| crystal | system | method | remark | ΔE$_{TS}$ relative to the clean surface (gas-phase reference for both) [eV] |
|---|---|---|---|---|
| Ru(CO)$_{4}$(ads) → Ru(CO)$_{3}$(ads) + CO(ads) on H-covered Ru(0001), initial H coverage 3.9 atoms nm⁻² | 1.02 nm² cell | rev-vdW-DF2 | this method missed its lab check on clean surfaces' barriers; the search may have missed a lower arrangement of the layer; an earlier saddle may be higher; the clean surface's value is doubtful | 0.13 |
| reaction Mo(PhEt)2* → Mo(cyclo[C(CHCH3)CHCHCHCHCH])(PhEt)* + H* on Mo(110) precovered with 9.1 O per nm² | 1.75 nm² cell, PhEt: ethylbenzene | RPBE//rev-vdW-DF2 | it binds differently on the clean surface; the clean surface's cell may differ in width | 1.16 |